Simulation summary

compound, space group, case, theory, remark, transition level above valence band (0/-1) [eV], transition level below conduction band (0/-1) [eV]
Dy1 Li3 Sb2, "P-3m1, #164", "Li vacancy, crystallographic site 1a located at 0, 0, 0", r2SCAN with HSE06 band edges, "Its formation energy is below zero at every Fermi level, so either the crystal takes up this defect in bulk, or a competing phase that would limit it isn't listed; 4f levels left out", 0.01, 0.12